PBE predicts that Mg3Zn5Se6Te2 (No. 1) (remark: doubtful: it includes the strain energy of another functional's geometry) has an enthalpy of mixing ΔH_mix from the Cm end members Zn4Se3Te and Mg4Se3Te of 10.09 meV per atom.